Within MN15, Mg2BeZn3Te6 (space group P3m1) is found to have a theoretical energy gap of 3.51 eV.

Hf2MoC3 (space group P-3m1) was studied in DFT (r2SCAN), where its theoretical energy gap equals 0.00 eV.

Within HSE06+D3(BJ), β-C2H2O4 (pressure: 1 GPa) is found to have a theoretical energy gap of 5.02 eV.

Within GW (G₀W₀@r²SCAN), monoclinic MgZnCd2Te4 (space group Cm) (+1.5% (010) biaxial strain) is found to have a theoretical energy gap of 2.07 eV.

orthorhombic Hf3MoZr2C2N4 (space group Amm2) was studied in hybrid DFT (HSE06), where its theoretical energy gap equals 0.00 eV.

orthorhombic RbKAlF5 (space group Pmmm) was studied in HISS+SOC, where its theoretical energy gap equals 9.59 eV.

Within r²SCAN+rVV10, In3AlAs2SbP (space group Cm) is found to have a theoretical energy gap of 0.51 eV.

In the lab, SrBi2O6 (P-31m) shows an optical gap of 2.0 eV (diffuse reflectance). Within DFT-PBEsol, SrBi2O6 (space group P-31m) is found to have a theoretical energy gap of 1.21 eV.

Within hybrid DFT (HSE06), CaZnGa2 (space group Cmcm) is found to have a theoretical energy gap of 0.00 eV.

Within HSE03+SOC, monoclinic MoB3 (space group C2/m) is found to have a theoretical energy gap of 0.00 eV.

Within DFT (r2SCAN), Pd3SeS5 (space group P3m1) is found to have a theoretical energy gap of 0.00 eV.

Within HSE06+D3(BJ), Zr3S4Te2 (space group P3m1) is found to have a theoretical energy gap of 0.00 eV.

Experimentally, unstrained SiC (2H, P63mc) has a band gap of 3.3 eV. wurtzite SiC (-0.8% uniaxial strain parallel to [1-100]) was studied in hybrid DFT (HSE06), where its theoretical energy gap equals 3.17 eV.

rhombohedral BaLaNO (space group R3m) was studied in ωB97X, where its theoretical energy gap equals 6.67 eV.

CoPdNi2 (space group R3m) was studied in hybrid DFT (HSE06), where its theoretical energy gap equals 0.00 eV.

Within rev-vdW-DF2, tetragonal PdPtAgGa (space group I4/mmm) (+2% (001) biaxial strain) is found to have a theoretical energy gap of 0.00 eV.